compound & space group & case & method & remark & substitution energy [eV] \\
\hline
Nb2TiSe6 & - & P substituting for Se (next to 1 Nb and 2 Ti) in a sheet, 1 in 18 & DFT-HSE06 & doubtful: it includes the strain energy of another functional's geometry & 1.0 \\
Ti$_{2}$Ni & Fd$\bar{3}$m & vanadium-on-Ti substitution (6-fold site), 1 of 16 replaced & DFT-HSE06 & - & 0.9 \\
Ti3AlC & R-3m & Cd substituting for Al, 1 in 7 & r2SCAN+SOC & doubtful: it includes the strain energy of another functional's geometry & 0.6 \\
ZrSeTe & - & I-on-Se substitution in a sheet, 1 of 12 replaced & DFT-r2SCAN & doubtful & 0.5 \\
rhombohedral BaTiO3 & R3m & Ru substituting for Ti, 1 in 9 & DFT-HSE06 & doubtful: it includes the strain energy of another functional's geometry & 6.9 \\
TaGe2 & P3212 & In substituting for Ge, 1 in 18 & DFT-r2SCAN & - & 0.7 \\
PtPd$_{2}$Au & C2/m & Li-on-Au substitution, 1 of 9 replaced & DFT-HSE06 & - & -1.4 \\
CaAl$_{3}$Ge & P1 & Sr-on-Ca substitution, 1 of 5 replaced & GAM & doubtful: it includes the strain energy of another functional's geometry & 0.0 \\
orthorhombic Sb$_{2}$Se$_{3}$ & Pnma & Cl-on-Se substitution (3-fold site), 1 of 24 replaced & PET-MAD-S 1.6+D3(BJ) (machine-learned potential) & - & -0.7 \\
wolframite-type ScTaO$_{4}$ & P2/c & Y-on-Sc substitution, 1 of 4 replaced & DFT-r2SCAN & - & -0.1 \\
L12 MnNi$_{3}$ & Pm$\bar{3}$m & Ga-on-Ni substitution, 1 of 24 replaced & TM & doubtful: it includes the strain energy of another functional's geometry & -0.9 \\
GeBi$_{2}$Te$_{4}$ & R$\bar{3}$m & Hg-on-Bi substitution, 1 of 8 replaced & r2SCAN+rVV10 & - & 0.9 \\
Ta2TiSi3C6 & P3m1 & B substituting for C (site 5 of 6), 1 in 18 & DFT (LDA) & doubtful: it includes the strain energy of another functional's geometry & 1.3 \\
Ba3SiO & Pnma & N substituting for O, 1 in 8 & DFT-HSE06 & doubtful: it includes the strain energy of another functional's geometry & 4.6 \\
MnAl$_{6}$ & Cmcm & Li-on-Mn substitution, 1 of 4 replaced & optB88-vdW & doubtful: it includes the strain energy of another functional's geometry & 1.9 \\
AgIn2AsS2 & I-4m2 & Te substituting for As, 1 in 5 & DFT-r2SCAN & - & 0.7 \\
LuAuAl & P31m & Ga-on-Al substitution, 1 of 9 replaced & PET-OMat-S (machine-learned potential) & - & 0.1 \\
La$_{2}$Rh$_{3}$Ni & R$\bar{3}$m & Au-on-Rh substitution, 1 of 12 replaced & TM & doubtful: it includes the strain energy of another functional's geometry & 0.1 \\
In$_{6}$N$_{2}$P$_{3}$As & Cm & Si-on-As substitution, 1 of 4 replaced & DFT-r2SCAN & - & 1.9 \\
Cu$_{2}$CdSiS$_{2}$Te$_{2}$ & C2 & Br-on-Te substitution, 1 of 8 replaced & DFT-HSE06 & doubtful: it includes the strain energy of another functional's geometry & 1.0 \\
K3InP2 & C2/c & S substituting for P, 1 in 8 & vdW-DF-C09 & doubtful: it includes the strain energy of another functional's geometry & -1.2 \\
wurtzite ZnTe & P6$_{3}$mc & Bi-on-Zn substitution, 1 of 18 replaced & DFT-HSE06 & - & 3.0 \\
ScCu$_{2}$Si$_{2}$ & I4/mmm & Ti-on-Sc substitution, 1 of 5 replaced & DFT-r2SCAN & - & 1.3 \\
cinnabar-type HgTe & - & Mg-on-Hg substitution, 1 of 12 replaced & DFT-PBEsol & - & -1.2 \\